First-principles data

When the (110) surface of fcc Ca in Fm-3m (17.4 Å film) is calculated with GGA-PBEsol, the work function is 2.86 eV. Experiment gives Ca (Fm-3m) a work function of 2.87 eV (photoelectric).